First-principles data

crystal & space group & method & atomic volume [Å3/atom] \\
\hline
PbSnNb2O6 (lead tin niobium oxide) & P4/mmm, No. 123 & MACE-MPA-0 (machine-learned potential) & 13.9 \\